DFT results

r2SCAN with semicore states predicts that an In atom (bonded to 5 O at 2.08 to 2.16 Å) in amorphous In-Ga-Zn oxide (In:Ga:Zn = 10:1:1) (defect-free, quenched sample 3) (remark: such values missed their lab check, which had only other elements; a learned potential made the glass) has a quadrupole coupling constant C_Q of ¹¹⁵In of 209 MHz.

LAK on r2SCAN geometries predicts that an In atom (bonded to 6 O; 2.61 Å from the defect) at interstitial H (charge -1; as a hydroxyl; nearest metals In at 2.6 Å, In at 2.7 Å, In at 2.7 Å, Zn at 2.8 Å and Ga at 2.9 Å) in amorphous multicomponent oxide with In, Ga and Zn cations in a mole ratio of 5:1:6 (remark: such values missed their lab check, which had only other elements; a learned potential made the glass; metals trap two of the electrons, and in HSE06 such forms are almost never as stable as charge +1; includes a lasting rearrangement of the glass) has a quadrupole coupling constant C_Q of ¹¹⁵In of 138 MHz.

HSE06 on r2SCAN geometries predicts that an In atom (bonded to 5 O at 2.01 to 2.42 Å) in InGaZnO4 (amorphous, low density, 4.75 g/cm³) (melt-quench model no. 5, without defects) (remark: such values missed their lab check, which had only other elements; a learned potential made the glass) has a quadrupole coupling constant C_Q of ¹¹⁵In of 302 MHz.

LAK on r2SCAN geometries predicts that an In atom (bonded to 6 O at 2.07 to 2.33 Å) in amorphous multicomponent oxide with In, Ga and Zn cations in a mole ratio of 1:1:4 (melt-quench model no. 4, without defects) (remark: such values missed their lab check, which had only other elements; a learned potential made the glass) has a quadrupole coupling constant C_Q of ¹¹⁵In of 86 MHz.

r2SCAN meta-GGA predicts that an In atom (neighbours O at 2.05, 2.19, 2.21, 2.31 and 2.49 Å; H at 1.84 Å; nearest metal In at 2.94 Å; 1.84 Å from the defect) at an O vacancy holding one H (charge -1; as H on metal; the missing O was bonded to 2 In and 2 Zn; nearest metals In at 2.2 Å, In at 2.2 Å, Zn at 2.5 Å, Zn at 2.9 Å and Zn at 3.0 Å) in amorphous multicomponent oxide with In, Ga and Zn cations in a mole ratio of 2:1:2 (remark: such values missed their lab check, which had only other elements; a learned potential made the glass; it may ionize in a larger cell; metals trap two of the electrons, and in HSE06 such forms are almost never as stable as charge +1; includes a lasting rearrangement of the glass) has a quadrupole coupling constant C_Q of ¹¹⁵In of -359 MHz and an EFG asymmetry parameter η of 0.42.

r2SCAN meta-GGA predicts that an In atom (neighbours O at 2.08, 2.18, 2.27, 2.30, 2.50 and 2.60 Å; H at 1.84 Å; nearest metal Ga at 3.06 Å; 1.84 Å from the defect) at an O vacancy holding one H (charge -1; as H on metal; the missing O was bonded to 2 In and 1 Ga; nearest metals In at 1.9 Å, In at 2.1 Å, Ga at 2.9 Å, In at 3.1 Å and Ga at 3.2 Å) in amorphous In-Ga-Zn oxide (In:Ga:Zn = 4:2:3) (remark: such values missed their lab check, which had only other elements; a learned potential made the glass; it may ionize in a larger cell; metals trap two of the electrons, and in HSE06 such forms are almost never as stable as charge +1; includes a lasting rearrangement of the glass) has a quadrupole coupling constant C_Q of ¹¹⁵In of -224 MHz and an EFG asymmetry parameter η of 0.55.

r2SCAN meta-GGA gives an In atom (bonded to 5 O at 2.06 to 2.24 Å) in amorphous multicomponent oxide with In, Ga and Zn cations in a mole ratio of 2:1:1 (melt-quench model no. 5, without defects) (remark: such values missed their lab check, which had only other elements; a learned potential made the glass) a quadrupole coupling constant C_Q of ¹¹⁵In of 248 MHz and an EFG asymmetry parameter η of 0.65.

HSE06 on r2SCAN geometries gives an In atom (bonded to 6 O; to 5 O without the defect; 3.42 Å from the defect) at an O vacancy holding one H (charge +1; as H on metal; the missing O was bonded to 4 In; nearest metals In at 1.8 Å, In at 2.6 Å, In at 2.6 Å, In at 3.6 Å and In at 3.6 Å) in non-crystalline In2O3 (remark: such values missed their lab check, which had only other elements; a learned potential made the glass; includes a lasting rearrangement of the glass) a quadrupole coupling constant C_Q of ¹¹⁵In of 362 MHz.

HSE06 on r2SCAN geometries predicts that an In atom (bonded to 5 O; 3.20 Å from the defect) at interstitial H (charge +1; as a hydroxyl; nearest metals In at 2.6 Å, In at 2.6 Å, In at 2.9 Å, In at 3.2 Å and Ga at 3.4 Å) in amorphous ternary oxide containing indium and gallium in a mole ratio of 2 to 1 (remark: such values missed their lab check, which had only other elements; a learned potential made the glass) has a quadrupole coupling constant C_Q of ¹¹⁵In of 283 MHz.

r2SCAN meta-GGA gives an In atom (bonded to 6 O at 2.05 to 2.46 Å) in amorphous In-Ga-Zn oxide (In:Ga:Zn = 2:2:1) (defect-free, quenched sample 2) (remark: such values missed their lab check, which had only other elements; a learned potential made the glass) a quadrupole coupling constant C_Q of ¹¹⁵In of 302 MHz and an EFG asymmetry parameter η of 0.11.

LAK on r2SCAN geometries gives an In atom (bonded to 5 O; 3.96 Å from the defect) at an O vacancy (charge +2; the missing O was bonded to 1 In, 1 Ga and 2 Zn; nearest metals Zn at 2.0 Å, Zn at 2.3 Å, In at 2.6 Å, Ga at 2.6 Å and In at 3.3 Å) in amorphous multicomponent oxide with In, Ga and Zn cations in a mole ratio of 3:1:2 (remark: such values missed their lab check, which had only other elements; a learned potential made the glass) a quadrupole coupling constant C_Q of ¹¹⁵In of -154 MHz.

r2SCAN meta-GGA gives an In atom (bonded to 6 O; to 5 O without the defect; 3.74 Å from the defect) at an O vacancy holding one H (charge +1; as H on metal; the missing O was bonded to 3 Ga and 1 Zn; nearest metals Ga at 1.8 Å, Ga at 2.2 Å, Ga at 2.3 Å, Zn at 2.3 Å and Ga at 2.9 Å) in amorphous multicomponent oxide with In, Ga and Zn cations in a mole ratio of 1:3:2 (remark: such values missed their lab check, which had only other elements; a learned potential made the glass) a quadrupole coupling constant C_Q of ¹¹⁵In of 243 MHz and an EFG asymmetry parameter η of 0.46.

r2SCAN meta-GGA gives an In atom (bonded to 5 O and 1 H; to 5 O without the defect; 2.08 Å from the defect) at an O vacancy holding one H (charge +1; as H on metal; the missing O was bonded to 3 In and 1 Zn; nearest metals Zn at 1.8 Å, In at 2.1 Å, In at 2.3 Å, In at 2.6 Å and In at 3.4 Å) in amorphous In-Zn oxide (In:Zn = 2:1) (remark: such values missed their lab check, which had only other elements; a learned potential made the glass) a quadrupole coupling constant C_Q of ¹¹⁵In of 198 MHz and an EFG asymmetry parameter η of 0.49.

HSE06 on r2SCAN geometries gives an In atom (bonded to 5 O; to 6 O without the defect; 2.42 Å from the defect) at an O vacancy holding one H (charge +1; as H on metal; the missing O was bonded to 2 In and 2 Zn; nearest metals Zn at 2.0 Å, Zn at 2.1 Å, In at 2.1 Å, In at 2.4 Å and Zn at 3.4 Å) in amorphous ternary oxide containing indium and zinc in a mole ratio of 1 to 2 (remark: such values missed their lab check, which had only other elements; a learned potential made the glass) a quadrupole coupling constant C_Q of ¹¹⁵In of -274 MHz.

LAK on r2SCAN geometries predicts that an In atom (bonded to 6 O; 2.74 Å from the defect) (the lower in coupling of 2 such) at interstitial H (charge -1; as a hydroxyl; nearest metals Zn at 2.4 Å, Ga at 2.5 Å, In at 2.7 Å, In at 2.7 Å and In at 2.7 Å) in amorphous multicomponent oxide with In, Ga and Zn cations in a mole ratio of 2:1:3 (remark: such values missed their lab check, which had only other elements; a learned potential made the glass; metals trap two of the electrons, and in HSE06 such forms are almost never as stable as charge +1; includes a lasting rearrangement of the glass) has a quadrupole coupling constant C_Q of ¹¹⁵In of -206 MHz.

r2SCAN meta-GGA predicts that an In atom (bonded to 6 O; 3.72 Å from the defect) at an O vacancy holding one H (charge +1; as H on metal; the missing O was bonded to 4 Zn; nearest metals Zn at 1.7 Å, Zn at 2.0 Å, Zn at 2.4 Å, Zn at 2.6 Å and Zn at 3.4 Å) in amorphous In-Zn oxide (In:Zn = 1:3) (remark: such values missed their lab check, which had only other elements; a learned potential made the glass; includes a lasting rearrangement of the glass) has a quadrupole coupling constant C_Q of ¹¹⁵In of -129 MHz and an EFG asymmetry parameter η of 0.73.

r2SCAN meta-GGA predicts that an In atom (bonded to 5 O; 2.56 Å from the defect) at interstitial H (charge +1; as a hydroxyl; nearest metals In at 2.5 Å, In at 2.6 Å, In at 2.7 Å, In at 2.7 Å and In at 3.0 Å) in amorphous multicomponent oxide with In, Ga and Zn cations in a mole ratio of 5:1:3 (remark: such values missed their lab check, which had only other elements; a learned potential made the glass) has a quadrupole coupling constant C_Q of ¹¹⁵In of -359 MHz and an EFG asymmetry parameter η of 0.23.

r2SCAN meta-GGA predicts that an In atom (bonded to 6 O; to 5 O without the defect; 2.73 Å from the defect) at interstitial H (charge -1; as a hydroxyl; nearest metals In at 2.7 Å, In at 2.7 Å, In at 3.0 Å, In at 3.3 Å and In at 3.5 Å) in amorphous multicomponent oxide with In, Ga and Zn cations in a mole ratio of 3:1:1 (remark: such values missed their lab check, which had only other elements; a learned potential made the glass; it may ionize in a larger cell; metals trap two of the electrons, and in HSE06 such forms are almost never as stable as charge +1; the sign means little, as η is near 1) has a quadrupole coupling constant C_Q of ¹¹⁵In of 236 MHz and an EFG asymmetry parameter η of 0.98.

HSE06 on r2SCAN geometries predicts that an In atom (bonded to 6 O; 3.96 Å from the defect) at interstitial H (charge -1; as H on metal; nearest metals In at 1.9 Å, In at 2.0 Å, In at 2.7 Å, In at 2.9 Å and In at 3.4 Å) in amorphous ternary oxide containing indium and zinc in a mole ratio of 5 to 1 (remark: such values missed their lab check, which had only other elements; a learned potential made the glass; usually not the lowest form at this charge; includes a lasting rearrangement of the glass) has a quadrupole coupling constant C_Q of ¹¹⁵In of 252 MHz.

HSE06 on r2SCAN geometries predicts that an In atom (with a share of the trapped electrons; neighbours O at 2.12, 2.19, 2.27 and 2.44 Å; nearest metal Zn at 3.04 Å; 2.59 Å from the defect) at interstitial H (charge -1; as a hydroxyl; nearest metals Zn at 2.5 Å, Ga at 2.5 Å, In at 2.6 Å, Zn at 2.6 Å and Zn at 2.9 Å) in amorphous multicomponent oxide with In, Ga and Zn cations in a mole ratio of 1:3:6 (remark: such values missed their lab check, which had only other elements; a learned potential made the glass; metals trap two of the electrons, and in HSE06 such forms are almost never as stable as charge +1; includes a lasting rearrangement of the glass) has a quadrupole coupling constant C_Q of ¹¹⁵In of -210 MHz and an EFG asymmetry parameter η of 0.40.

LAK on r2SCAN geometries predicts that an In atom (bonded to 5 O; 3.77 Å from the defect) at interstitial H (charge +1; as a hydroxyl; nearest metals Ga at 2.4 Å, Zn at 2.7 Å, In at 2.7 Å, Ga at 2.8 Å and In at 3.0 Å) in amorphous multicomponent oxide with In, Ga and Zn cations in a mole ratio of 1:2:1 (remark: such values missed their lab check, which had only other elements; a learned potential made the glass; the sign means little, as η is near 1) has a quadrupole coupling constant C_Q of ¹¹⁵In of -181 MHz.

HSE06 on r2SCAN geometries predicts that an In atom (bonded to 6 O at 2.03 to 2.56 Å) in amorphous ternary oxide containing indium and gallium in a mole ratio of 3 to 1 (melt-quench model no. 2, without defects) (remark: such values missed their lab check, which had only other elements; a learned potential made the glass) has a quadrupole coupling constant C_Q of ¹¹⁵In of -216 MHz.

LAK on r2SCAN geometries predicts that an In atom (bonded to 6 O; 3.98 Å from the defect) at interstitial H (charge +1; as a hydroxyl; nearest metals Ga at 2.5 Å, Ga at 2.7 Å, In at 2.7 Å, In at 2.7 Å and Ga at 2.8 Å) in amorphous ternary oxide containing indium and gallium in a mole ratio of 1 to 1 (remark: such values missed their lab check, which had only other elements; a learned potential made the glass) has a quadrupole coupling constant C_Q of ¹¹⁵In of 198 MHz.

LAK on r2SCAN geometries predicts that an In atom (bonded to 6 O; 2.73 Å from the defect) at interstitial H (charge +1; as a hydroxyl; nearest metals Zn at 2.4 Å, In at 2.5 Å, In at 2.6 Å, In at 2.7 Å and In at 2.7 Å) in amorphous multicomponent oxide with In, Ga and Zn cations in a mole ratio of 4:1:1 (remark: such values missed their lab check, which had only other elements; a learned potential made the glass) has a quadrupole coupling constant C_Q of ¹¹⁵In of 127 MHz.